{"compound": "Rb2MgV2O7", "space_group": "P-421m", "method": "r2SCAN+U", "shear modulus [GPa]": 19, "Young's modulus [GPa]": 50}
{"compound": "Mn-Fe-Ga compound MnFe2Ga3", "space_group": "P4/mmm", "method": "DFT (r2SCAN)", "bulk modulus [GPa]": 123}
{"compound": "LiMnB2O5", "space_group": "P21/c", "method": "r2SCAN+U", "shear modulus [GPa]": 42, "Young's modulus [GPa]": 103}
{"compound": "cesium sodium copper selenide (Cs16NaCu15Se16)", "space_group": "C2/m", "method": "HSEsol", "net magnetic moment [μB/atom]": 0.00}
{"compound": "titanium vanadium nitride (Ti5VN4)", "space_group": "Pmmm", "method": "DFT (r2SCAN)", "volume [Å³/atom]": 11.0}
{"compound": "ordered VW0.5Mo0.5", "space_group": "F-43m", "method": "DFT (r2SCAN)", "volume [Å³/atom]": 14.5}
{"compound": "aluminum tin oxide (Al4SnO7)", "space_group": "Pmn21", "system": "I at an interstitial site", "method": "r2SCAN, against HSE06's band edges", "defect's donor level, below the conduction-band bottom [eV]": 2.64, "defect's acceptor level, above the valence-band top [eV]": 3.01, "defect's deepest level, from the nearer band edge [eV]": 2.03}
{"compound": "Hg2GeSe4", "space_group": "I-4", "method": "r2SCAN+rVV10", "formation energy [eV/atom]": -0.28}